Simulation summary

InP₃ (R3̄m, #166) | r²SCAN + spin-orbit coupling (remark: The undoped crystal's own electrons and holes change the coefficient by 10 μV/K or more up to 10²¹ per cm³ at 300 K, up to 10²¹ at 600 K and up to 10²¹ at 900 K, and the second set's often at heavier doping and lower temperature too. Those values hang on the overlap, and on giving electrons and holes the same relaxation time. r2SCAN can close a real gap. HSE06 gives these bands no gap) | intrinsic thermopower at 300 K with a scattering rate proportional to the density of states: -37 μV K⁻¹ | intrinsic thermopower at 600 K with a scattering rate proportional to the density of states: -62 μV K⁻¹ | intrinsic thermopower at 900 K with a scattering rate proportional to the density of states: -77 μV K⁻¹
GeSi₂As₃ (C2/m, #12) | r²SCAN + spin-orbit coupling (remark: The undoped crystal's own electrons and holes change the coefficient by 10 μV/K or more up to 10¹⁸ per cm³ at 900 K, and the second set's often at heavier doping and lower temperature too. Those values hang on the gap, and on giving electrons and holes the same relaxation time. r2SCAN usually makes a gap too narrow. HSE06 gives these bands a gap of 1.24 eV) | intrinsic thermopower at 600 K with a scattering rate proportional to the density of states: -237 μV K⁻¹ | intrinsic thermopower at 900 K with a scattering rate proportional to the density of states: -62 μV K⁻¹
In₄CdP₄S (R3m, #160) | HSE06 + spin-orbit coupling | intrinsic thermopower at 900 K with a scattering rate proportional to the density of states: -715 μV K⁻¹
Ga₂Te₂S (Imm2, #44) | r²SCAN + spin-orbit coupling | intrinsic thermopower at 900 K with a scattering rate proportional to the density of states: -531 μV K⁻¹
ordered ZnSiSb₀.₅As₁.₅ (C2, #5) | r²SCAN + spin-orbit coupling (remark: The undoped crystal's own electrons and holes change the coefficient by 10 μV/K or more up to 10¹⁸ per cm³ at 900 K, and the second set's often at heavier doping and lower temperature too. Those values hang on the gap, and on giving electrons and holes the same relaxation time. r2SCAN usually makes a gap too narrow. HSE06 gives these bands a gap of 1.29 eV) | intrinsic thermopower at 600 K with a scattering rate proportional to the density of states: -627 μV K⁻¹ | intrinsic thermopower at 900 K with a scattering rate proportional to the density of states: -390 μV K⁻¹
Sr2Mg2P3 (C2/m) | HSE06 + spin-orbit coupling | intrinsic thermopower at 600 K with a scattering rate proportional to the density of states: -108 μV K⁻¹ | intrinsic thermopower at 900 K with a scattering rate proportional to the density of states: -63 μV K⁻¹
CaP (P6̄2m, #189) | r²SCAN + spin-orbit coupling (remark: The undoped crystal's own electrons and holes change the coefficient by 10 μV/K or more up to 10¹⁸ per cm³ at 600 K and up to 10¹⁹ at 900 K, and the second set's often at heavier doping and lower temperature too. Those values, of which some even have their sign reversed, hang on the gap, and on giving electrons and holes the same relaxation time. r2SCAN usually makes a gap too narrow. HSE06 gives these bands a gap of 0.97 eV) | intrinsic thermopower at 300 K with a scattering rate proportional to the density of states: -64 μV K⁻¹ | intrinsic thermopower at 600 K with a scattering rate proportional to the density of states: -16 μV K⁻¹ | intrinsic thermopower at 900 K with a scattering rate proportional to the density of states: 32 μV K⁻¹
In₂SeS₂ (P3̄m1, #164) | HSE06 + spin-orbit coupling | intrinsic thermopower at 600 K with a scattering rate proportional to the density of states: -860 μV K⁻¹ | intrinsic thermopower at 900 K with a scattering rate proportional to the density of states: -577 μV K⁻¹
WSb₂O₆ (P1̄, #2) | r²SCAN + spin-orbit coupling | intrinsic thermopower at 900 K with a scattering rate proportional to the density of states: -925 μV K⁻¹
Zn2SnGeN4 (I-4) | r²SCAN + spin-orbit coupling (remark: The undoped crystal's own electrons and holes change the coefficient by 10 μV/K or more up to 10¹⁸ per cm³ at 900 K, and the second set's often at heavier doping and lower temperature too. Those values hang on the gap, and on giving electrons and holes the same relaxation time. r2SCAN usually makes a gap too narrow. HSE06 gives these bands a gap of 2.03 eV) | intrinsic thermopower at 900 K with a scattering rate proportional to the density of states: -581 μV K⁻¹
marcasite-type RuAs₂ (Pnnm, #58) | HSE06 + spin-orbit coupling | intrinsic thermopower at 600 K with a scattering rate proportional to the density of states: 281 μV K⁻¹ | intrinsic thermopower at 900 K with a scattering rate proportional to the density of states: 21 μV K⁻¹
Cr₂BiAgO₈ (I4̄, #82) | r²SCAN + spin-orbit coupling (remark: The undoped crystal's own electrons and holes change the coefficient by 10 μV/K or more up to 10¹⁹ per cm³ at 900 K, and the second set's often at heavier doping and lower temperature too. Those values hang on the gap, and on giving electrons and holes the same relaxation time. r2SCAN usually makes a gap too narrow. HSE06 gives these bands a gap of 2.28 eV; The holes are so heavy that they may hop rather than move in bands, which the calculation assumes) | intrinsic thermopower at 900 K with a scattering rate proportional to the density of states: -716 μV K⁻¹
PdSe₂O₅ (C2/c, #15) | r²SCAN + spin-orbit coupling (remark: The undoped crystal's own electrons and holes change the coefficient by 10 μV/K or more up to 10¹⁸ per cm³ at 900 K, and the second set's often at heavier doping and lower temperature too. Those values hang on the gap, and on giving electrons and holes the same relaxation time. r2SCAN usually makes a gap too narrow. HSE06 gives these bands a gap of 2.84 eV) | intrinsic thermopower at 600 K with a scattering rate proportional to the density of states: -416 μV K⁻¹ | intrinsic thermopower at 900 K with a scattering rate proportional to the density of states: -275 μV K⁻¹
SrSe₂ (I4/mcm, #140) | r²SCAN + spin-orbit coupling (remark: The undoped crystal's own electrons and holes change the coefficient by 10 μV/K or more up to 10¹⁸ per cm³ at 900 K, and the second set's often at heavier doping and lower temperature too. Those values hang on the gap, and on giving electrons and holes the same relaxation time. r2SCAN usually makes a gap too narrow. HSE06 gives these bands a gap of 1.47 eV) | intrinsic thermopower at 600 K with a scattering rate proportional to the density of states: 619 μV K⁻¹ | intrinsic thermopower at 900 K with a scattering rate proportional to the density of states: 438 μV K⁻¹
Ag2HgGeSeS3 (Cm) | r²SCAN + spin-orbit coupling (remark: The undoped crystal's own electrons and holes change the coefficient by 10 μV/K or more up to 10¹⁹ per cm³ at 600 K and up to 10²⁰ at 900 K, and the second set's often at heavier doping and lower temperature too. Those values, of which some even have their sign reversed, hang on the gap, and on giving electrons and holes the same relaxation time. r2SCAN usually makes a gap too narrow. HSE06 gives these bands a gap of 1.04 eV) | intrinsic thermopower at 300 K with a scattering rate proportional to the density of states: -657 μV K⁻¹ | intrinsic thermopower at 600 K with a scattering rate proportional to the density of states: -295 μV K⁻¹ | intrinsic thermopower at 900 K with a scattering rate proportional to the density of states: -184 μV K⁻¹
TiIn₃Y₃S₈ (R3̄m, #166) | HSE06 + spin-orbit coupling | intrinsic thermopower at 300 K with a scattering rate proportional to the density of states: 379 μV K⁻¹ | intrinsic thermopower at 600 K with a scattering rate proportional to the density of states: 261 μV K⁻¹ | intrinsic thermopower at 900 K with a scattering rate proportional to the density of states: 212 μV K⁻¹